DFT results

RPA@r²SCAN predicts that MnCdS2 (P-4m2, #115) (remark: not the ground state) has an E_form of -0.86 eV atom⁻¹.
PBEsol predicts that ZrTaAu8 (P4/m, #83) has an E_form of -0.24 eV atom⁻¹.
r²SCAN-L gives CrPt5P (P4/mmm) (spins alternating (100) planes) a net magnetization of 0.00 μB per atom.
TM predicts that BaGa2B2O7 (R32, #155) (remark: doubtful) has a hole conductivity effective mass (directional harmonic mean) of 8.202 m_0.